{"formula": "Zr2Sn3S5Se5", "sg": "Cm, No. 8", "case": "sheet, 2-layer", "xc": "r2SCAN+D3(BJ)", "IP [eV]": 6.3}
{"formula": "UHg2(11-20) slab", "sg": "P6/mmm, No. 191", "case": "5.1-Å-thick slab", "xc": "r²SCAN", "remark": "doubtful: it includes the strain energy of another functional's geometry", "surface formation energy [J/m²]": 0.9}
{"formula": "lanthanum dititanate (La2Ti2O7)", "sg": "C2/m, No. 12", "case": "(110) face, 5.8-Å-thick slab", "xc": "HISS", "computed E_g [eV]": 5.8, "lab value": "bulk La2Ti2O7 (P21): optical gap = 4.0 eV"}
{"formula": "silica (SiO2)", "sg": "C2/m, No. 12", "case": "point defect N_O (site 2 of 8), sublattice concentration 1/24", "xc": "HSE06", "computed widest DOS gap near the Fermi level E_F [eV]": 3.329, "computed electronic gap between occupied and empty levels [eV]": 2.828, "M_tot per cell [Bohr magnetons]": 1, "maximum spin magnetic moment on a single atom [Bohr magnetons]": 0.612, "lab value": "undoped SiO2 (amorphous, fused silica): band gap = 8.9 eV"}